Computed values

| formula | system | theory | monoclinic angle [degrees] | volume per cation site [Å³] |
|---|---|---|---|---|
| monoclinic (P21/c) Hf0.5Zr0.5O2 with C on 3.12% of the anion sites and compensating vacancies on 3.12% of the O sites | stress-free, one quasi-random Hf16Zr16C2O60 cell | r²SCAN+rVV10 | 99.4 | 34.88 |